{"compound": "cubic Fe3Mn", "space_group": "Pm-3m, cubic", "method": "PBEsol", "remark": "doubtful; without LO-TO splitting", "highest zone-center phonon [cm-1]": 206}
{"compound": "ZnI2", "space_group": "P-3m1", "method": "rVV10", "lowest optical phonon at the zone centre (negative if imaginary) [cm⁻¹]": 48.49}
{"compound": "hexagonal AsAuC2Ta4", "space_group": "P-6m2, hexagonal", "method": "PBEsol", "formation energy [eV/atom]": -0.58}
{"compound": "wolframite-type MgO4W", "space_group": "P2/c, monoclinic", "system": "(001)-plane biaxial strain: -1%", "method": "HSE06", "computed smallest direct gap [eV]": 5.062, "energy relative to the unstrained cell [meV/atom]": 1.868, "mean in-plane stress, positive in tension [GPa]": -2.764, "observed": "unstrained MgO4W (wolframite, P2/c): band gap = 4.06 eV (direct, optical absorption)"}
{"compound": "tetragonal AgGe2NiY", "space_group": "I-4m2, tetragonal", "method": "HSE06", "density of states within about 0.2 eV of the Fermi level [states/eV per atom]": 0.301}
{"compound": "cubic Ag4CaZn", "space_group": "F-43m, cubic", "method": "r2SCAN", "density of states within about 0.2 eV of the Fermi level [states/eV per atom]": 0.476, "Drude plasma energy (mean over directions) [eV]": 5.817, "resistivity times mean free path, ρλ (mean over directions) [10⁻¹⁶ Ω m²]": 11.54}
{"compound": "trigonal Al3Ga3S3SeTe2", "space_group": "P31m, trigonal", "method": "LDA", "volume [Å³/atom]": 24.2}
{"compound": "BaSeWO6", "space_group": "P3", "method": "LDA", "mean electronic relative permittivity": 3.933, "long-wavelength refractive index (mean over directions)": 1.983, "birefringence (extraordinary less ordinary index)": -0.338}